{"formula": "amorphous SiO2 slab bearing 4.1 OH per square nanometer of surface", "case": "band of the symmetric C-H stretch of CH3 bonded to N (2 modes per cell) at the reacting site before the step O-H* + O-SiMe2(NMe2)* → (O)2SiMe2* + HNMe2 (earlier: SiMe2(NMe2)2 binds at O-H and loses NMe2 as HNMe2), 1.5 nm² cell", "xc": "PBEsol", "remark": "one small patch, and a learned potential made the glass", "mean length of the stretching bonds [Å]": 1.108}